We ran PBEsol on Ga2Al4As3Sb3 (Cm) (-1.5% biaxial strain in the (100) plane) and found that its unit-cell parameter a is 18.37 Å, its lattice constant b is 4.124 Å, its lattice constant c is 8.260 Å, its density ρ is 4.560 g cm⁻³, its average nearest-neighbor distance is 2.495 Å and its minimum first-shell distance around Sb is 2.593 Å.

We ran PBEsol on Hg3Cd2MgSe6 (P3m1, #156) and found that its unit-cell parameter a is 4.314 Å, its lattice constant c is 21.01 Å, its density ρ is 6.496 g cm⁻³, its average nearest-neighbor distance is 2.628 Å, its minimum first-shell distance around Se is 2.583 Å and its maximum first-shell bond length around selenium is 2.667 Å.

In the lab, unstrained Ta2O5 (rhombic) shows a density of 8.2 g/cm³. We ran PBE on Ta2O5 (Pmm2) (+2% biaxial strain in the (001) plane) and found that its unit-cell parameter a is 3.943 Å, its lattice constant b is 7.565 Å, its lattice constant c is 6.163 Å, its density ρ is 7.982 g cm⁻³, its average nearest-neighbor distance is 1.964 Å and its minimum first-shell distance around Ta is 1.929 Å.

When Co6HfGe6 (P6/mmm, #191) (-1.6% strain applied along the [1-100] axis) is calculated with PBE, the unit-cell parameter a is 5.002 Å, the lattice constant c is 7.807 Å, the density ρ is 9.405 g cm⁻³, the average nearest-neighbor distance is 2.455 Å, the minimum first-shell distance around Co is 2.419 Å and the maximum first-shell bond length around cobalt is 2.635 Å.

We ran LDA on MnAuC2O6 (R-3, #148) (at a pressure of 10 GPa) and found that its unit-cell parameter a is 4.730 Å, its lattice constant c is 14.51 Å, its density ρ is 6.588 g cm⁻³, its average nearest-neighbor distance is 1.452 Å, its minimum first-shell distance around O is 1.283 Å and its maximum first-shell bond length around oxygen is 1.283 Å.

We ran PBE+U on PbAu2Gd2 (P4/mbm, #127) and found that its unit-cell parameter a is 8.197 Å and its lattice constant c is 3.758 Å.

We ran PBE on In3Ga3PSb5 (Cm) and found that its unit-cell parameter a is 14.76 Å, its lattice constant b is 4.459 Å, its lattice constant c is 12.64 Å, its density ρ is 5.263 g cm⁻³, its average nearest-neighbor distance is 2.642 Å and its β angle of the conventional unit cell is 115.2 degrees.

We ran PBEsol on Sn2ScKO6 (P4/mmm, #123) (at a pressure of 8 GPa) and found that its unit-cell parameter a is 3.915 Å, its lattice constant c is 7.924 Å, its density ρ is 5.709 g cm⁻³, its average nearest-neighbor distance is 2.119 Å, its minimum first-shell distance around O is 1.978 Å and its maximum first-shell bond length around oxygen is 1.993 Å.

We ran PBE on Mo2NbVO10 (P4mm, #99) and found that its unit-cell parameter a is 6.801 Å, its density ρ is 4.002 g cm⁻³ and its average nearest-neighbor distance is 1.750 Å.

We ran PBEsol on Li2TaNbO6 (R3) (at 8 GPa) and found that its unit-cell parameter a is 5.030 Å, its lattice constant c is 13.59 Å, its density ρ is 6.418 g cm⁻³, its average nearest-neighbor distance is 1.908 Å, its minimum first-shell distance around Nb is 1.890 Å and its maximum first-shell bond length around niobium is 2.057 Å.

Measurements on HgTe (F-43m) find a density of 8.17 g/cm³. We ran PBEsol on cinnabar HgTe and found that its unit-cell parameter a is 4.516 Å, its lattice constant c is 10.17 Å, its density ρ is 9.104 g cm⁻³ and its average nearest-neighbor distance is 2.743 Å.

When unstrained Se (α, blue, hexagonal, P3121) is measured, the density is 4.79 g/cm³ (293 K). When unstrained Se (γ, P3121) is measured, a = 4.36, c = 4.96 Å. When Se (P3121, #152) (under biaxial strain of +1% in the (0001) plane) is calculated with PBE+D3(BJ), the unit-cell parameter a is 4.100 Å, the lattice constant c is 5.109 Å, the density ρ is 5.289 g cm⁻³, the average nearest-neighbor distance is 2.440 Å, the minimum first-shell distance around Se is 2.440 Å and the maximum first-shell bond length around selenium is 2.440 Å.

We ran PBEsol on ordered Si0.5Ge0.2Sn0.3 (R3m, #160) (under biaxial strain of -4.5% in the (0001) plane) and found that its unit-cell parameter a is 3.896 Å, its lattice constant c is 52.98 Å, its density ρ is 4.591 g cm⁻³, its average nearest-neighbor distance is 2.439 Å, its minimum first-shell distance around Si is 2.350 Å and its maximum first-shell bond length around silicon is 2.545 Å.

When VYO2Se2 (P-4m2, #115) (at a pressure of 1.5 GPa) is calculated with PBE, the unit-cell parameter a is 3.630 Å, the lattice constant c is 8.879 Å, the density ρ is 4.681 g cm⁻³, the average nearest-neighbor distance is 2.234 Å, the minimum first-shell distance around O is 2.139 Å and the maximum first-shell bond length around oxygen is 2.139 Å.

We ran PBE on ReMoS2Te2 (Imm2, #44) (under biaxial strain of +1.5% in the (001) plane) and found that its unit-cell parameter a is 7.173 Å, its lattice constant b is 7.476 Å, its lattice constant c is 10.13 Å, its density ρ is 7.353 g cm⁻³, its average nearest-neighbor distance is 2.508 Å and its minimum first-shell distance around S is 2.352 Å.

We ran PBE on Ba2TiSnO6 (Pmm2) (-0.75% biaxial strain in the (001) plane) and found that its unit-cell parameter a is 4.067 Å, its lattice constant b is 8.079 Å, its lattice constant c is 4.208 Å, its density ρ is 6.451 g cm⁻³, its average nearest-neighbor distance is 2.141 Å and its minimum first-shell distance around Ti is 1.816 Å.

When Ga2InP3 (P3m1, #156) is calculated with PBE, the unit-cell parameter a is 3.999 Å, the lattice constant c is 9.833 Å, the density ρ is 4.234 g cm⁻³, the average nearest-neighbor distance is 2.411 Å, the minimum first-shell distance around Ga is 2.374 Å and the maximum first-shell bond length around gallium is 2.431 Å.

When Na6S5O (P31m, #157) (under biaxial strain of +2.4% in the (0001) plane) is calculated with PBEsol, the unit-cell parameter a is 7.609 Å, the lattice constant c is 5.193 Å, the density ρ is 2.004 g cm⁻³ and the average nearest-neighbor distance is 2.281 Å.

We ran PBEsol on InAl5N6 (P3m1) (at 10 GPa) and found that its unit-cell parameter a is 3.124 Å, its lattice constant c is 15.21 Å, its density ρ is 4.313 g cm⁻³, its average nearest-neighbor distance is 1.879 Å, its minimum first-shell distance around N is 1.847 Å and its maximum first-shell bond length around nitrogen is 2.034 Å.

When MoNbCN (C2, #5) (under biaxial strain of -1% in the (001) plane) is calculated with PBEsol, the unit-cell parameter a is 6.300 Å, the lattice constant b is 5.003 Å, the lattice constant c is 5.863 Å, the density ρ is 8.657 g cm⁻³, the average nearest-neighbor distance is 2.164 Å and the minimum first-shell distance around C is 2.157 Å.

We ran PBE+U on Fe2Mg2SiO7 (P-421m, #113) and found that its unit-cell parameter a is 7.823 Å and its lattice constant c is 5.042 Å.

When AgLi3Cl3Br (I4mm, #107) (+1% strain applied along the [110] axis) is calculated with PBE, the unit-cell parameter a is 5.201 Å, the lattice constant c is 12.10 Å, the density ρ is 3.196 g cm⁻³, the average nearest-neighbor distance is 2.522 Å, the minimum first-shell distance around Cl is 2.399 Å and the average transverse strain is -0.449 %.

We ran PBE+D3(BJ) on Zn2PI (P3m1, #156) and found that its unit-cell parameter a is 4.043 Å, its lattice constant c is 7.144 Å, its density ρ is 4.739 g cm⁻³ and its average nearest-neighbor distance is 2.408 Å.

When MgGeNSb (P3m1, #156) is calculated with PBEsol, the unit-cell parameter a is 3.789 Å, the lattice constant c is 6.586 Å, the density ρ is 4.719 g cm⁻³ and the average nearest-neighbor distance is 2.121 Å.